First-principles data

Calculations on neutral antisite magnesium on the aluminum sublattice (MgAl) (next to 4 Al and 8 Li) in Al$_4$Li$_3$Mg in P$\bar{4}$m2 (pure-element reservoirs, 32-atom supercell) with LDA (remark: doubtful: it includes the strain energy of another functional's geometry) yield an energy of formation of 0.03 eV.
With LDA, we obtain for a neutral vacant tungsten site (VW) in C$_2$CrNb$_2$W in P4mm (pure-element reservoirs, 24-atom supercell) (remark: doubtful: it includes the strain energy of another functional's geometry) an energy of formation of 3.49 eV.
Calculations on a neutral Sb vacancy (4-fold site) in Sr2Ni4SnSb3 in P-4m2 (30-atom cell, from the pure elements) with LDA (remark: doubtful: it includes the strain energy of another functional's geometry) yield an energy of formation of 2.52 eV.
With BLYP, we obtain for a neutral vacant thallium site (VTl) in Bi$_3$Cs$_4$Tl in Pmm2 (pure-element reservoirs, 32-atom supercell) (remark: doubtful: it includes the strain energy of another functional's geometry) an energy of formation of 0.77 eV.
With GGA-PBEsol, we obtain for a neutral vacant hydrogen site (VH) in Ca$_5$HSn$_3$ in Fmmm (pure-element reservoirs, 36-atom supercell) an energy of formation of 0.83 eV.
With r²SCAN, we obtain for neutral antisite aluminum on the iron sublattice (AlFe) (next to 1 Al, 9 Fe and 4 Ga) in AlFe$_6$Ga$_2$ in C2/m (pure-element reservoirs, 27-atom supercell) an energy of formation of 0.22 eV.
With HSE06+D3(BJ), we obtain for a neutral Zr interstitial in HfZrTiTe6 in P3m1 (36-atom cell, from the pure elements) (remark: doubtful: it includes the strain energy of another functional's geometry) an energy of formation of -1.39 eV.
Calculations on neutral antisite tin on the cadmium sublattice (SnCd) in CdPb$_2$S$_4$Sn in Pmm2 (pure-element reservoirs, 32-atom supercell) with r²SCAN yield an energy of formation of 0.61 eV.
Calculations on a neutral vacant zirconium site (VZr) (3-fold site) in Hf$_2$N$_4$Zr$_3$ in P$\bar{3}$m1 (pure-element reservoirs, 36-atom supercell) with GGA-PBEsol yield an energy of formation of 3.46 eV.
Calculations on a neutral Zn vacancy (site 2 of 4) in SrCa3Zn8 in P3m1 (36-atom cell, from the pure elements) with PET-OMat-S (machine-learned potential) yield an energy of formation of 0.87 eV.
Calculations on a neutral antimony self-interstitial (Sb$_{i}$) in Ga$_3$Sb$_3$Sc$_{10}$ in P$\bar{6}$2m (pure-element reservoirs, 32-atom supercell) with GGA-PBEsol yield an energy of formation of -0.98 eV.
With HSE06, we obtain for a neutral vacant oxygen site (VO) (site 1 of 2) in OZr$_2$ in P$\bar{3}$1m (zirconium-rich, 27 atoms/cell) (remark: doubtful: it includes the strain energy of another functional's geometry) an energy of formation of 0.01 eV.
Calculations on a neutral vacant aluminum site (VAl) (next to 6 Al and 6 Cu) in Ag$_2$Al$_3$Cu$_2$ in R3m (pure-element reservoirs, 28-atom supercell) with r²SCAN yield an energy of formation of 1.57 eV.
Calculations on a neutral vacant gold site (VAu) in AgAuHf in I4mm (pure-element reservoirs, 27-atom supercell) with r²SCAN yield an energy of formation of 1.95 eV.
With r²SCAN, we obtain for a neutral vacant zirconium site (VZr) in Ni$_2$Zn$_3$Zr in P6/mmm (pure-element reservoirs, 36-atom supercell) an energy of formation of 4.36 eV.
With HSE06, we obtain for a neutral vacant tin site (VSn) in Ge$_{11}$Sn in R3 (tin-rich, 48 atoms/cell) (remark: doubtful: it includes the strain energy of another functional's geometry) an energy of formation of 3.06 eV.
Calculations on a neutral vacant yttrium site (VY) in AlCSc$_2$Y in P4/mmm (pure-element reservoirs, 30-atom supercell) with HSE06 (remark: doubtful: it includes the strain energy of another functional's geometry) yield an energy of formation of 5.03 eV.
Calculations on a neutral potassium self-interstitial (K$_{i}$) in CsKO in C2/m (pure-element reservoirs, 36-atom supercell) with HSE06 (remark: doubtful: it includes the strain energy of another functional's geometry) yield an energy of formation of 0.64 eV.
Calculations on a neutral vacant copper site (VCu) in CuF$_3$K in Pm$\bar{3}$m (pure-element reservoirs, 40-atom supercell) with MS-PBEl (remark: doubtful: it includes the strain energy of another functional's geometry) yield an energy of formation of 1.34 eV.
With AM05, we obtain for a neutral Co vacancy in FeCo2S4 in I41/amd (28-atom cell, from the pure elements) (remark: doubtful: it includes the strain energy of another functional's geometry) an energy of formation of 1.83 eV.
With r²SCAN, we obtain for a neutral vacant chromium site (Va$_{Cr}$) (site 3 of 3) in Cr$_5$V$_3$ in Cmmm (vanadium-rich, 32 atoms/cell) an energy of formation of 3.08 eV.
With r²SCAN, we obtain for a neutral Al-on-Cu antisite in Ag2CuAl2 in Imm2 (35-atom cell, from the pure elements) (remark: doubtful) an energy of formation of 0.01 eV.
With rMS-RPBEl, we obtain for a neutral Mg vacancy (site 3 of 5) in Mg15Mn in P-6m2 (48-atom cell, Mg-rich) (remark: doubtful: it includes the strain energy of another functional's geometry) an energy of formation of 0.81 eV.
Calculations on a neutral magnesium self-interstitial (Mg$_{i}$) in InMgSc$_2$ in Pmmm (pure-element reservoirs, 32-atom supercell) with TM (remark: doubtful: it includes the strain energy of another functional's geometry) yield an energy of formation of 2.69 eV.
With PET-OMAD-S (machine-learned potential), we obtain for neutral antisite tellurium on the tungsten sublattice (TeW) (site 3 of 4) in ordered WS$_{0.25}$Te$_{1.75}$ in Cm (pure-element reservoirs, 24-atom supercell) (remark: doubtful: it includes the strain energy of another functional's geometry) an energy of formation of 2.80 eV.
Calculations on neutral antisite aluminum on the tantalum sublattice (AlTa) (site 4 of 4) in AlC$_3$Ta$_2$Zr$_2$ in P3m1 (pure-element reservoirs, 48-atom supercell) with PET-OMAD-S (machine-learned potential) yield an energy of formation of 2.32 eV.
Calculations on a neutral Bi vacancy in PtPdAuBi in F-43m (32-atom cell, from the pure elements) with r²SCAN (remark: doubtful: it includes the strain energy of another functional's geometry) yield an energy of formation of 0.62 eV.
Calculations on a neutral hydrogen interstitial defect (H$_{i}$) in Cs$_3$FO$_4$S in P$\bar{4}$3m (pure-element reservoirs, 36-atom supercell) with BLYP (remark: doubtful: it includes the strain energy of another functional's geometry) yield an energy of formation of 2.79 eV.
Calculations on a neutral vacant tellurium site (VTe) (site 2 of 4) in InSSbTe$_2$ in P1 (pure-element reservoirs, 30-atom supercell) with MS0 (remark: doubtful: it includes the strain energy of another functional's geometry) yield an energy of formation of 0.90 eV.
With r²SCAN, we obtain for neutral antisite yttrium on the gallium sublattice (YGa) (site 2 of 2) in GaN$_4$Sc$_2$Y in R3m (pure-element reservoirs, 48-atom supercell) an energy of formation of -2.97 eV.
Calculations on a neutral vacant strontium site (VSr) in In$_5$Sr in P6/mmm (strontium-rich, 36 atoms/cell) with BEEF-vdW (remark: doubtful: it includes the strain energy of another functional's geometry) yield an energy of formation of 1.54 eV.
With PET-MAD-S 1.6 (machine-learned potential), we obtain for a neutral V vacancy (site 1 of 4) in V8GaC4 in P-1 (26-atom cell, from the pure elements) an energy of formation of 3.59 eV.